DFT results

Within HSE06 with spin-orbit coupling where it matters, over all directions, orthorhombic CdIn2GeN4 (Pmn2_1, #31) (carriers: electrons) is found to have an effective mass of electrons of 0.13 m₀.
Ir(001) on Sr-ended SrHfO3(010) (orthorhombic perovskite structure) was studied in r²SCAN+rVV10 with HSE06 band edges, where its electron injection barrier equals 2.52 eV.